Calculated properties

Crystal  Space group  System  Method  Remark  Result
RbEuS2  R-3m  (01-18) surface  DFT-r2SCAN  -  surface energy 0.52 J/m^2
nickel nitride (Ni5N)  I4/m  (100)-oriented surface, no spin  DFT-r2SCAN  -  surface energy 2.00 J/m^2
magnesium chromium arsenide (Mg5CrAs4)  P3m1  -  r2SCAN+rVV10  -  net spin moment 0.01 μB/atom
thallium iron telluride (TlFeTe2)  Fdd2  -  r2SCAN+rVV10  -  maximum magnetic moment on an individual atom 3.37 μ_B; saturation magnetization 0.00 T; energy of the lowest non-ferromagnetic order relative to the ferromagnetic state -354 meV per magnetic atom
tin molybdenum oxide (SnMo2O7)  Pnma  -  r2SCAN+rVV10  the magnetic order is undecided  net spin moment 0.04 μB/atom
vanadium antimonide (VSb)  P4/nmm  -  r2SCAN+rVV10  -  calculated band gap Eg 0.00 eV
lanthanum magnesium gallium oxide (LaMg2GaO5)  Cmcm  -  DFT-r2SCAN  -  formation energy from the elements -2.85 eV/atom
bismuth technetium oxide (Bi2Tc2O7)  Fd-3m  (110)-oriented surface  r2SCAN+rVV10  -  surface energy 1.29 J/m^2
manganese aluminum germanide (Mn2AlGe)  I4/mmm  (100)-oriented surface  DFT-r2SCAN  -  workfunction 4.39 eV
intermetallic VWNi2  I-4m2  -  DFT-r2SCAN  -  calculated band gap Eg 0.00 eV
gallium ruthenium oxide (GaRuO4)  I4_1md  -  r2SCANh  -  calculated band gap Eg 1.22 eV
intermetallic Fe6Zn  R-3  -  DFT-r2SCAN  -  D_calc 7.99 g/cc; energy relative to the most stable decomposition products 14 meV atom⁻¹; cohesive energy 4.20 eV/atom; DOS at the Fermi level 0.67 per eV per atom
intermetallic TiW6Fe  R-3m  -  DFT-r2SCAN  -  formation energy from the elements 0.03 eV/atom
SrNiN  Pnma  -  DFT-r2SCAN  the magnetic order is undecided  maximum magnetic moment on an individual atom 0.60 μ_B; saturation magnetization 0.07 T; absolute DOS spin polarization at EF 15 %; energy of the lowest non-ferromagnetic order relative to the ferromagnetic state -24 meV per magnetic atom
cobalt manganese titanium oxide (CoMnTiO4)  Imma  -  r2SCAN+U  -  bulk modulus 162 GPa
B3NO6  P1  -  DFT-r2SCAN  -  D_calc 1.39 g/cc; energy relative to the most stable decomposition products 67 meV atom⁻¹; cohesive energy 5.92 eV/atom